{"formula": "Zn2GeAs4", "sg": "No. 62", "case": "(100) surface, top layer As, then Zn2GeAs", "xc": "r2SCAN", "tensile surface stress averaged over directions [N/m]": 0.5}
{"formula": "CaTi2O4-type magnesium aluminium oxide", "case": "Cr_Mg", "xc": "r²SCAN with HSE06 band edges", "emission width at 300 K (hole capture at charge 0) [eV]": 0.80}
{"formula": "TiVP", "sg": "No. 62", "case": "(100) surface, top layer Ti, then Ti", "xc": "r2SCAN", "work function [eV]": 3.97}
{"formula": "NpIClF", "sg": "No. 160", "xc": "r²SCAN+rVV10", "layer net moment [μB per formula unit]": 4, "layer thickness between outermost nuclei [Å]": 3.93, "layer strain when freed [%]": 0.0, "layer spacing in the crystal [Å]": 7.06, "shortest contact between layers [Å]": 3.96}
{"formula": "SrCu2GeSe4", "sg": "No. 40", "case": "La_Sr", "xc": "DD-RSH-CAM", "remark": "further charges may be stable", "transition level above valence band (+1/-1) [eV]": 2.13, "transition level below conduction band (+1/-1) [eV]": 0.10}
{"formula": "rock-salt niobium(III) nitride", "case": "isolated Ga impurity", "xc": "r2SCAN", "remark": "it replaces Nb; with a chemical potential of -0.69 eV for the replaced atom", "heat of solution from its element [eV]": 1.42}
{"formula": "CaNb2O4", "sg": "No. 57", "case": "H_i", "xc": "DD-RSH-CAM", "transition level above valence band (+1/-1) [eV]": 0.74, "transition level below conduction band (+1/-1) [eV]": 1.51}
{"formula": "Mg2Pd3Sn", "sg": "No. 164", "case": "(11-20) surface, top layer Mg2Pd3Sn, then Mg2Pd3Sn", "xc": "r2SCAN", "tensile surface stress averaged over directions [N/m]": 1.9}
{"formula": "Ge(TeO3)2", "sg": "No. 14", "case": "H_i, in the growth that favours it most", "xc": "r²SCAN with HSE06 band edges", "formation energy with Fermi level in mid gap [eV]": 0.81}
{"formula": "BaSr3Ir", "sg": "No. 31", "xc": "r²SCAN+rVV10", "exfoliation energy [meV/Å²]": 41.6, "exfoliation energy [meV/atom]": 252, "layer states at Fermi level [per eV per atom]": 0.84, "layer work function [eV]": 2.47, "layer thickness between outermost nuclei [Å]": 4.94}
{"formula": "C40 TaSi2", "sg": "P6222", "case": "neutral Ta vacancy, Ta-rich", "xc": "r2SCAN", "formation energy [eV]": 3.51}
{"formula": "Be2PN3", "sg": "No. 36", "case": "C_N, site 4a at 0 0.35 0.86", "xc": "r²SCAN with HSE06 band edges", "unpaired electrons (charge 0)": 1, "unpaired electrons (charge -1)": 0.00}
{"formula": "Ru2VGa", "sg": "Fm-3m", "case": "(100) surface, ending in 2 Ru over VGa and, on the other side, ending in VGa over 2 Ru", "xc": "r2SCAN", "mean surface energy [J/m²]": 3.14, "mean tensile surface stress averaged over directions [N/m]": 2.7}
{"formula": "TmAu2", "sg": "No. 139", "case": "(001) surface, top layer Au, then Tm", "xc": "r2SCAN", "surface energy [J/m2]": 1.41}
{"formula": "monoclinic zirconium(IV) oxide", "sg": "No. 14", "case": "La_Zr–Ca_Zr complex", "xc": "r2SCAN", "binding energy (positive if they attract) (Ca_Zr(-2) + La_Zr(-1) → Ca_Zr–La_Zr(-3)) [eV]": -0.24}
{"formula": "monoclinic cobalt monogermanide", "sg": "No. 12", "case": "(31-2) surface, top layer Ge, then CoGe", "xc": "r2SCAN", "tensile surface stress averaged over directions [N/m]": 2.3}
{"formula": "Si0.875Cr0.125Se2", "sg": "P21/c", "case": "random alloy", "xc": "r²SCAN+rVV10", "formation energy [eV/atom]": -0.47}
{"formula": "Sr2CoTaO6", "sg": "Fm-3m", "case": "(100) surface, ending in CoTaO4 over Sr2O2, from the bulk band edges", "xc": "HSE06", "ionization energy [eV]": 7.12}
{"formula": "GaxFe1−xP (x = 0.875)", "sg": "No. 216", "case": "chemically disordered alloy", "xc": "r2SCAN", "remark": "HSE06's gap comes out narrower than the semilocal one, so one of them is wrong", "mixing energy [meV/atom]": 22.6, "interaction parameter [eV per shared site]": 0.414, "density [g/cm³]": 4.07, "volume above Vegard's law [%]": 1.8}
{"formula": "Ca2RuO4", "sg": "P21/c", "case": "(010) surface, ending in O over O and Ca2Ru", "xc": "r2SCAN", "work function [eV]": 4.06}
{"formula": "CdInPSe", "sg": "R3m", "case": "O on P's site", "xc": "r²SCAN+rVV10 with HSE06 band edges", "unpaired electrons (charge +1)": 0.00, "unpaired electrons (charge 0)": 1}
{"formula": "sillimanite (Al2SiO5)", "sg": "No. 62", "case": "Al_i", "xc": "HSE06", "transition level above valence band (+3/+2) [eV]": 4.51, "transition level below conduction band (+3/+2) [eV]": 2.56, "transition level above valence band (+2/+1) [eV]": 4.73, "transition level below conduction band (+2/+1) [eV]": 2.34, "transition level above valence band (+1/0) [eV]": 5.21, "transition level below conduction band (+1/0) [eV]": 1.86}
{"formula": "La5ZnTe4", "sg": "I4/m", "case": "(100) surface, ending in half a plane of LaZn over LaTe", "xc": "r²SCAN+rVV10", "surface energy [J/m2]": 0.85}
{"formula": "ScOI (scandium oxyiodide)", "sg": "No. 12", "case": "(100) surface, top layer I, then I and 2 Sc, from the bulk band edges", "xc": "HSE06", "ionization energy [eV]": 6.34}